First-principles data

intermetallic Nb3Ru (Immm, orthorhombic) / DFT-LDA / density of states within about 0.2 eV of the Fermi energy 0.603 states/eV per atom / average vF 5.290 10⁵ m/s
intermetallic WPdNi4 (F-43m, cubic) / mBEEF / V/N 11.5 Å3/atom
PbZn3Se3Te (Pmm2, orthorhombic) / DFT-LDA (remark: doubtful) / hole effective mass (harmonic mean over directions) 0.243 m₀
SrYAgSSe2 (Cmcm, orthorhombic) / r²SCAN / lowest Γ-point phonon frequency excluding acoustic modes (imaginary reported as negative) 54.47 cm-1 / mean κ_lat (T = 300 K) 1.573 W/m-K / average κL at 300 K (isotopically pure) 1.582 W/m-K
ordered In0.75Ga0.25As (P-4m2, tetragonal), (110) in-plane biaxial strain of +1.5%, no out-of-plane cell relaxation / r²SCAN (remark: without LO-TO splitting) / top zone-centre optical mode 239 cm-1
barium lanthanum zinc silicide BaLaZn2Si2 (P-3m1, trigonal), (0001) in-plane biaxial strain of +2%, no out-of-plane cell relaxation / GGA-PBEsol (remark: without LO-TO splitting) / top zone-centre optical mode 281 cm-1
LaRu2GeP (I4mm) / HSE / density of states within about 0.2 eV of the Fermi energy 0.332 states/eV per atom / GH 92.96 GPa / aggregate Young's modulus Y (VRH) 226.9 GPa / C11 302.1 GPa / C12 106.2 GPa / C13 78.07 GPa
B4 MgSe, (11-20) in-plane biaxial strain of +1.5%, no out-of-plane cell relaxation / GGA-PBEsol / lowest Γ-point phonon frequency excluding acoustic modes (imaginary reported as negative) 56.04 cm-1 / mean clamped-ion dielectric constant 4.756 / static refractive index n(0) averaged over directions 2.181; vs measured: unstrained MgSe (phase not stated): refractive index = 2.42 (at 589 nm); unstrained MgSe (rock salt, Fm-3m): electronic permittivity = 5.9
AlIn2Se2S2 (C2/m) / HSE / E_f -0.64 eV atom⁻¹
RuPt2Al4 (R-3m), -1% uniaxial strain along [0001] / GGA-PBEsol / V/N 14.9 Å3/atom
HfSi2GeO8 (Cmmm, orthorhombic) / HSE / calculated minimum direct band gap 5.108 eV
copper molybdenum bromide Cu2MoBr6 (R-3, rhombohedral), biaxial ε∥ = +1.2%, (0001) plane / PBEsol+SOC / calculated energy gap 0.00 eV
Zn2SiGeSb4 (I-4) / PET-MAD-S 1.6 (machine-learned potential) / E_f -0.04 eV atom⁻¹
Nb5MoCN5 (P3m1, trigonal) / PET-OMat-S (machine-learned potential) / lowest Γ-point phonon frequency excluding acoustic modes (imaginary reported as negative) 85.50 cm-1
Y2PdAg (P4/mmm), -1% biaxial strain in the (110) plane / GGA-PBEsol (remark: doubtful) / density of states within about 0.2 eV of the Fermi energy 0.780 states/eV per atom / average vF 4.665 10⁵ m/s
AgInSTe (I2_12_12_1, orthorhombic) / GW (G0W0@PBEsol) / calculated minimum direct band gap 0.764 eV